DFT results

crystal; system; functional; remark; Zn 2p3/2 XPS binding energy referred to the vacuum level of the surface before adsorption and calibrated to a single measured peak [eV]
clean a-InGaZnO₄ slab; "Zn atom (in CH3Zn; bonded to C, and to 2 O of the surface) of reacted ZnMe2 (split into CH3Zn (on O) and CH3 (on In)), adsorbed at a surface density of 0.86 × 10¹⁴ per cm²"; PBEsol ΔSCF on r2SCAN+rVV10 geometries; "its lab check passed, but had no case like this; one small patch, and a learned potential made the glass; its calibration, in a metal, may not carry over; other products may be lower"; 1027.21